First-principles data

rhombohedral praseodymium aluminate by r²SCAN -> pressure dependence of the mean index of refraction d⟨n⟩/dP 0.47 10⁻³ per GPa, maximum stress-optic constant C 10.8 per TPa, maximum acousto-optic figure of merit M2 for longitudinal waves 1.10 10⁻¹⁵ s³/kg, largest Brillouin scattering figure of merit n⁷p²/ρv 113 10⁻⁹ m² s/kg
rhombohedral lithium thioantimonite (Li3SbS3) (space group R3m) by r²SCAN -> ε_elec from r2SCAN 5.04
monoclinic Ba5Sb2Te5F6 (space group Cm) by rev-vdW-DF2 -> formation energy per atom -2.4 eV/atom
Y3MgN (space group Pm-3m) by GGA-PBEsol -> ωln 13.6 meV, λep⟨(ħω)²⟩ 123 meV²
Cs2ThCl6 (space group Fm-3m) by GGA-PBEsol -> ρ 3.86 g cm⁻³
trigonal GaIn2PS2 (space group P3m1) by r2SCAN+rVV10 -> me* 0.16 m₀
Ga2IBr (space group Amm2) by r2SCAN+rVV10 -> ρ 4.51 g cm⁻³, energy relative to competing phases 0 meV atom⁻¹, atomisation energy per atom 2.75 eV/atom
orthorhombic WO2Cl2·H2O (space group Pmn2_1) by r2SCAN+rVV10 -> Raman shift of the most intense peak 636 cm^-1, differential Raman cross-section per unit volume of the most intense peak above 50 cm⁻¹ 3011.9 10⁻⁹ per cm and steradian, Raman efficiency summed over all non-longitudinal modes above 50 cm⁻¹ 8535.1 10⁻⁹ per cm and steradian, integrated intensity of the dominant Raman line normalised to the sum over all lines above 50 cm⁻¹ (LO lines excluded) 35 %, highest Γ-point phonon frequency without LO–TO splitting 3744 cm^-1
HgTaO3 (space group P-31m) by a fit to the RPA's screening (on r2SCAN's bands) -> screening parameter 1.22 Å⁻¹
CsCl-type HgLa by r²SCAN -> net magnetic moment μ 0.2 μ_B/atom
trigonal Ag3KS2 (space group P-3m1) by DD-RSH-CAM with spin-orbit coupling -> computed bandgap energy 3.8 eV
TiSnO4 (space group Cmm2) by r²SCAN -> net magnetic moment μ 0.0 μ_B/atom